Computed values

Q: What does DFT-PBE give for RuFe$_2$ (Fmmm)?
A: The lattice constant a is 2.875 Å, the lattice constant b is 4.279 Å, the lattice constant c is 12.47 Å, the density is 9.215 g/cm³, the mean distance to the nearest neighbour is 2.487 Å and the shortest distance between two atoms is 2.447 Å.

Task: estimate the DFT-PBEsol result for Mo$_6$C$_5$ (C2/m).
Answer: lattice constant a 5.304 Å, lattice constant b 9.221 Å, lattice constant c 5.274 Å, density 8.691 g/cm³, mean distance to the nearest neighbour 2.074 Å and β of the conventional cell 109.7 °

Q: What does revPBE+D3(BJ) give for a (010)-oriented surface of BeZn$_2$S$_2$Se (Imm2) (d$_{slab}$ = 16.7 Å)?
A: The electron affinity is 2.96 eV.

Q: What does DFT-PBEsol give for ordered Ba$_{0.5}$Sr$_{0.5}$HfO$_{3}$ (No. 121)?
A: The volume is 13.9 Å³ per atom.

Task: estimate the DFT (LDA) result for a (10$\bar{1}$0)-oriented surface of Sn$_3$SeTe$_2$ (P$\bar{3}$m1) (d$_{slab}$ = 3.8 Å).
Answer: work function 4.57 eV

Q: What does LDA (VWN) give for HfZrMo$_4$ (F$\bar{4}$3m)?
A: The density of states within about 0.4 eV of the Fermi level is 0.617 states/eV per atom.

Task: estimate the PET-OMat-S (machine-learned potential) result for Ru$_3$Co$_4$ (C2/m).
Answer: lowest optical phonon at the zone centre (negative if imaginary) 121.8 cm⁻¹

Task: estimate the PET-OMAD-S+D3(BJ) (machine-learned potential) result for Hf3SeS5 (P31m) (remark: without LO-TO splitting).
Answer: highest zone-center phonon 327 cm⁻¹

Task: estimate the rigid-ion Morse (force field) result for the (100) surface of rutile SnO2 (P42/mnm) (14.5 Å film).
Answer: surface energy 2.20 J/m²

Q: What does optB86b-vdW give for a free-standing 2D crystal of SnPtS$_4$ (P2/m) (layer count 1)?
A: The electron affinity is 5.02 eV.

Task: estimate the DFT-PBEsol result for a neutral magnesium-site vacancy (V$_{\mathrm{Mg}}$) (site 2 of 2) in Mg$_3$Cd$_2$Zn$_3$Se$_8$ (Cmm2) (supercell size: 32 atoms) (remark: doubtful: the moment doesn't fit the electron count, so bands are partly filled on this k-mesh).
Answer: calculated widest gap near the Fermi level 1.362 eV and calculated gap between filled and empty levels 0.000 eV

Q: What does DFT-PBEsol give for a (11$\bar{2}$0)-oriented surface of Tl$_3$AsSe$_3$ (R3m) (d$_{slab}$ = 4.9 Å)?
A: The mean distance to the nearest neighbour is 2.656 Å, the distance between the film's outermost nuclei is 5.036 Å and the shortest distance between two atoms is 2.389 Å.

Q: What does DFT-PBEsol give for pyrite CuS$_2$?
A: The formation energy is -0.20 eV per atom.

Task: estimate the DFT-PBE result for a (001)-oriented surface of lautite (CuAsS) (Pnma) (d$_{slab}$ = 5.5 Å).
Answer: density of states within about 0.2 eV of the Fermi level 0.323 states/eV per atom

Task: estimate the LAK result for a (110)-oriented surface of HfSnO$_4$ (I4$_1$md) (d$_{slab}$ = 9.6 Å) (remark: doubtful: it includes the strain energy of another functional's geometry).
Answer: surface energy 1.56 J/m²

Task: estimate the DFT-PBEsol result for In$_3$AlGaP$_5$ (Cm).
Answer: calculated band gap 1.12 eV